We ran r2SCAN+rVV10 on MnSeS (P3m1, trigonal) (1 + 1 superlattice) and found that its density of electronic states g(E) within roughly 0.4 eV on either side of the Fermi level is 0.229 states/eV per atom, its near-E_F spin polarization is 74.59 % and its maximum local spin moment is 3.306 μ_B. We ran r2SCAN on W2IrPt (P2/m, monoclinic) (2 + 2 superlattice) and found that its density of electronic states g(E) within roughly 0.4 eV on either side of the Fermi level is 0.488 states/eV per atom. We ran optPBE-vdW on AuAlZn (P4/mmm, tetragonal) (2 + 2 superlattice) and found that its density of electronic states g(E) within roughly 0.4 eV on either side of the Fermi level is 0.347 states/eV per atom. When Ca2LuGeN (P4/mmm) is calculated with HSE06, the density of electronic states g(E) within roughly 0.4 eV on either side of the Fermi level is 0.037 states/eV per atom. We ran r2SCAN on CaCoSn (P4/nmm) and found that its density of electronic states g(E) within roughly 0.4 eV on either side of the Fermi level is 0.656 states/eV per atom, its near-E_F spin polarization is -15.86 % and its maximum local spin moment is 1.352 μ_B. We ran PBEsol on NiAs-type TiS and found that its density of electronic states g(E) within roughly 0.4 eV on either side of the Fermi level is 0.554 states/eV per atom. When Ti3Te (Cmcm, orthorhombic) is calculated with r2SCAN, the density of electronic states g(E) within roughly 0.4 eV on either side of the Fermi level is 0.891 states/eV per atom. When Ni2PdPtSi2 (P21/m, monoclinic) (2 + 2 superlattice) is calculated with mBEEF, the density of electronic states g(E) within roughly 0.4 eV on either side of the Fermi level is 0.192 states/eV per atom. We ran PBEsol on Zr8Cu2AsP (P422) (1 + 1 superlattice) and found that its density of electronic states g(E) within roughly 0.4 eV on either side of the Fermi level is 0.899 states/eV per atom. We ran SG4 on lautite (CuAsS) (Pnma, orthorhombic) and found that its density of electronic states g(E) within roughly 0.4 eV on either side of the Fermi level is 0.108 states/eV per atom. When HfRh2AsP (P3m1, trigonal) (1 + 1 superlattice) is calculated with MVS, the density of electronic states g(E) within roughly 0.4 eV on either side of the Fermi level is 0.495 states/eV per atom. When Nb4PdIn (Cmmm) is calculated with vdW-DF-cx, the density of electronic states g(E) within roughly 0.4 eV on either side of the Fermi level is 0.749 states/eV per atom. When Pt6AlGa (Fm-3m, cubic) (1 + 1 superlattice) is calculated with r2SCAN+rVV10, the density of electronic states g(E) within roughly 0.4 eV on either side of the Fermi level is 0.570 states/eV per atom. When LaPdGe2 (Cmcm, orthorhombic) is calculated with mBEEF, the density of electronic states g(E) within roughly 0.4 eV on either side of the Fermi level is 0.403 states/eV per atom. When HfPdNiZn (F-43m, cubic) is calculated with r2SCAN, the density of electronic states g(E) within roughly 0.4 eV on either side of the Fermi level is 0.585 states/eV per atom. We ran r2SCAN on LaCuHgAu (Amm2, orthorhombic) (1 + 1 superlattice) and found that its density of electronic states g(E) within roughly 0.4 eV on either side of the Fermi level is 0.534 states/eV per atom.